Calculated properties

Crystal; Symmetry; System; Functional; Remark; me* (HSE06, heaviest direction) [m0]
Mg8CdMo15O32; Cm; carriers: electrons; DFT-HSE06; or more, without spin-orbit coupling; 50
Ruddlesden-Popper Sr2TiO4; I4/mmm; -; DFT-HSE06; or more; 50
Ba4Zr3TiO12; P4/mmm; -; DFT-HSE06; or more; 50